Q: What does DFT (LDA) give for a 2D sheet of MoSe$_2$ (lattice parameters set to MoS$_2$ values)?
A: The valence band maximum below the vacuum level is 5.4 eV.

Q: What does DFT-PBE give for a 2D sheet of ZnSnS$_2$ (remark: doubtful)?
A: The valence band maximum below the vacuum level is 6.0 eV.

Task: estimate the DFT-PBE result for a 2D sheet of ordered In$_{0.5}$Ga$_{0.5}$Te.
Answer: valence band maximum below the vacuum level 5.4 eV

Task: estimate the HSE06@PBE result for a sheet of GeSb2S2Te2 (-0.8% biaxial strain in its plane) (remark: doubtful).
Answer: valence band maximum below the vacuum level 6.5 eV

Q: What does DFT (r2SCAN) give for a sheet of AuBr?
A: The valence band maximum below the vacuum level is 5.6 eV.

Q: What does HSE06@PBE give for a 2D sheet of NaBiCl$_4$ (+4% in-plane biaxial strain)?
A: The valence band maximum below the vacuum level is 8.1 eV.

Q: What does DFT-PBEsol give for a 2D sheet of Hf$_2$ZrS$_2$Se$_4$ (uniaxially strained in-plane by +1.5%, normal to a shortest lattice vector)?
A: The valence band maximum below the vacuum level is 5.7 eV.

Q: What does revPBE give for a 2D sheet of SnSb$_2$S$_2$Te$_2$ (+1% in-plane biaxial strain) (remark: doubtful)?
A: The valence band maximum below the vacuum level is 4.5 eV.

Q: What does SCAN give for a 2D sheet of CdNi$_2$Cl$_6$?
A: The valence band maximum below the vacuum level is 7.4 eV.

Task: estimate the DFT-PBEsol result for a 2D sheet of PbO.
Answer: valence band maximum below the vacuum level 4.7 eV

Task: estimate the PW91 result for a 2D sheet of MoTe$_2$.
Answer: valence band maximum below the vacuum level 4.9 eV

Task: estimate the PBE0@PBE result for a 2D sheet of GeS (+2.4% in-plane biaxial strain).
Answer: valence band maximum below the vacuum level 5.9 eV

Task: estimate the hybrid DFT (HSE06) result for a sheet of CaCdCl4 (-1.5% uniaxial strain in its plane, at right angles to a shortest lattice vector).
Answer: valence band maximum below the vacuum level 9.0 eV

Q: What does DFT (r2SCAN) give for a sheet of SnSSe (-1.5% uniaxial strain in its plane, at right angles to a shortest lattice vector) (remark: doubtful)?
A: The valence band maximum below the vacuum level is 6.6 eV.

Q: What does DFT (r2SCAN) give for a 2D sheet of As$_2$Te$_3$ (uniaxial strain of +1.5% parallel to the shortest primitive vector)?
A: The valence band maximum below the vacuum level is 4.9 eV.

Q: What does HSEsol give for a 2D sheet of ordered Zr$_{0.5}$Ti$_{0.5}$SnS$_4$?
A: The valence band maximum below the vacuum level is 7.2 eV.